Calculated properties

[r2SCAN+U+rVV10] AlMoF6 (P2_1/c, #14) (remark: without scattering by spins): κph,a (300 K, r2SCAN+U BTE) = 7.74 W m⁻¹ K⁻¹, b-axis lattice thermal conductivity κl at T = 300 K from Boltzmann transport theory at the r²SCAN+U level = 7.65 W m⁻¹ K⁻¹, κL along c at 300 K (r2SCAN+U, phonon BTE) = 8.91 W m⁻¹ K⁻¹, r2SCAN+U BTE mean phonon thermal conductivity at 300 K neglecting phonon-isotope scattering = 8.14 W m⁻¹ K⁻¹, phonon thermal conductivity κph in the direction where it is highest, from the Boltzmann equation with r2SCAN+U at 300 K = 9.00 W m⁻¹ K⁻¹